First-principles data

[hybrid DFT (HSE06)] Fe2CoSi in I-4m2 (remark: doubtful: this method may have relaxed the cell to another structure than the given one): volume = 11.5 Å³ per atom
[hybrid DFT (HSE06)] Pt2Mo-type MoNi2, -4.5% equibiaxial strain in (001), other strain components zero (remark: without LO-TO splitting): highest zone-center phonon frequency = 323 cm⁻¹
[OFR2] PdAuIn in Imma: density of states within about 0.2 eV of the Fermi level = 0.246 states/eV per atom
[TPSS] In2Ga3AsSb4 in R3m (remark: doubtful: it includes the strain energy of another functional's geometry): formation energy = -0.12 eV per atom